First-principles data

When yttrium-doped ZrO₂ in the polar Pca2_1 phase, Y on 6.25% of cation sites with compensating V_O on 1.56% of O sites ((001) film, +1% biaxial strain, Zr₃₀Y₂O₆₃ SQS cell, homogeneous polarization switching via the tetragonal phase) is calculated with r2SCAN+rVV10 (remark: the tetragonal structure is no minimum here, so the path may pass by others), the transition-state volume per cation is 34.76 Å³ and the calculated energy band gap (at the transition state) is 4.07 eV.
When m-phase HfO₂ with P21/c symmetry (epitaxially strained to the (111) plane of the polar phase at -1% biaxial strain, in its own lowest-energy orientation) is calculated with r2SCAN+rVV10 (remark: the monoclinic phase is strongly distorted), the unit-cell volume per cation site is 34.54 Å³ and the in-plane film stress, averaged over the two in-plane directions (tensile > 0) is -0.4 GPa.